Calculated properties

YScIn$_{4}$N$_{6}$ [C2/m, #12] | LDA | hole conductivity effective mass (directional harmonic mean) 0.444 m_0